Calculated properties

compound  space group  system  functional  net magnetization [μ_B/atom]
NdCN2F  #63  -  r²SCAN+SOC  0.60
C20H16Br4FeS8Se8  #2  -0.5% uniaxial deformation along [010]  rVV10  0.08
ReV2S4Se2  #156  -  HISS  0.33
Bi2NdO4Cl  #123  -  HSE06  0.38